{"formula": "monoclinic HfO₂", "case": "Ca replacing Hf paired with N replacing O, charge state +2, total spin 1/2, O site with CN = 3 (avg. O–Hf 2.08 Å), point group ≈ C1", "xc": "PBEsol on HSE06 geometries", "integrated spin density summed over all Ca sites [electrons]": 0.00, "integrated spin density summed over all Hf sites [electrons]": 0.04, "integrated spin density summed over all N sites [electrons]": 0.55, "integrated spin density summed over all O sites [electrons]": 0.40}